Calculated properties

| Compound | Space group | System | measured | Theory | Calculated bandgap energy [eV] |
|---|---|---|---|---|---|
| tetragonal BaAu3Ge | I4mm | - | - | r²SCAN+SOC | 0.00 |
| tetragonal LaY2In | I-4m2 | - | - | PBEsol | 0.00 |
| tetragonal SrRuGa | P4/nmm | (101) surface plane, 11.3 Å thick film | - | PBEsol | 0.00 |
| tetragonal ScPd5Ag2 | I4/mmm | (100) surface plane, 9.9 Å thick film | - | WC | 0.00 |
| Sc2Mo2C3 | C2/m | (001) surface, 15.5 Å film | - | LDA | 0.00 |
| orthorhombic SiSn | Pmna | (100) surface plane, slab thickness 6.3 Å, H-passivated | - | HSE06 | 1.63 |
| cubic Zr3Sn | Pm-3m | (111) surface plane, 12.7 Å thick film | bulk Zr3Sn (A15, Pm-3n): band gap = 0 eV (a metal, no gap) | r2SCAN | 0.00 |
| hexagonal La2O3 | P-3m1 | (10-11) surface plane, 11.8 Å thick film | bulk La2O3 (P-3m1): band gap = 5.4 eV | r2SCAN | 1.41 |
| monoclinic Ba2Ir2SO3 | Pm | - | - | HISS | 0.00 |
| K2Li2SnTe4 | - | (110) thin film, approximately 9 Å thick, indexed in the unit cell of the ordered structure | - | N12-SX | 2.22 |
| tetragonal CrRh2Co | I4/mmm | - | - | HSE12s | 0.00 |
| orthorhombic BaSr3Zr2S4Te4 | Amm2 | - | - | PBEsol | 0.00 |